At the GGA-PBE level, Cu2OSe in P-4m2, no. 115 shows a lattice constant a of 3.252 Å, a cell parameter along the c axis of 5.887 Å, a crystal density of 5.921 g/cm3, a ⟨d_NN⟩ of 2.104 Å, a minimum first-shell coordination distance d_min of Cu of 2.003 Å and a distance from Cu to its farthest first-shell neighbor of 2.003 Å. At the GGA-PBEsol level, Li6CoMnN4 in I222, no. 23 ((001)-plane biaxial strain: +1.5%) (remark: doubtful) shows a lattice constant a of 4.700 Å, a lattice parameter b of 4.823 Å, a cell parameter along the c axis of 9.366 Å, a crystal density of 3.309 g/cm3, a ⟨d_NN⟩ of 1.970 Å and a minimum first-shell coordination distance d_min of Li of 2.033 Å. According to r²SCAN, CsGaO2 in Fd-3m, no. 227 (15 GPa) has a lattice constant a of 8.089 Å, a crystal density of 5.889 g/cm3, a ⟨d_NN⟩ of 2.152 Å, a minimum first-shell coordination distance d_min of Cs of 3.353 Å, a distance from Cs to its farthest first-shell neighbor of 3.503 Å and a volume strain ε_V of -11.77 %. According to GGA-PBEsol, SnTiO2Te in Pmm2, no. 25 (5 GPa) has a lattice constant a of 3.811 Å, a lattice parameter b of 4.970 Å, a cell parameter along the c axis of 4.629 Å, a crystal density of 6.177 g/cm3, a ⟨d_NN⟩ of 2.184 Å and a mean distance between the tellurium site and the 2 closest atoms of 2.737 Å.